- Ag1 F6 Na5 (space group P2/m): GGA-PBEsol electron effective mass 0.68 m_0
- Sb2O5 (space group P21/c), +1.6% biaxial strain in the (100) plane: SCAN electron effective mass 0.23 m_0
- moschelite (HgI), +1.5% uniaxial strain parallel to [100]: rev-vdW-DF2 electron effective mass 0.18 m_0
- H2 O3 S1 (space group P1), at the lattice parameters of H2SeO3: r2SCAN+D3(BJ) electron effective mass 1.44 m_0
- In1 N2 Sc1 (space group P3m1): GGA-PBE electron effective mass 0.21 m_0
- Cd1 Hg1 S1 Se1 (space group P3m1): r2SCAN meta-GGA (remark: doubtful: the gap is so narrow that the bands may be inverted) electron effective mass 0.03 m_0
- Cl4 F2 Zr3, ultrathin sheet, ΔL/L0 = +1.5% along the in-plane direction orthogonal to a shortest lattice vector, other dimensions clamped: PW91 (remark: doubtful) electron effective mass 1.28 m_0
- Al1 O3 Sc1 (space group C2/c), P = 8 GPa: GGA-PBE electron effective mass 2.24 m_0
- O4 Sn3 Zn1 (space group P4mm): LAK electron effective mass 1.20 m_0
- GeSi5N8 (space group I-4), +1% biaxial strain in the (110) plane: r2SCAN meta-GGA electron effective mass 0.77 m_0
- Ge3Si3N8 (space group Cc): r2SCAN meta-GGA electron effective mass 0.37 m_0
- Li1 Nb1 O3 (space group C2/m): LAK (remark: doubtful) electron effective mass 1.36 m_0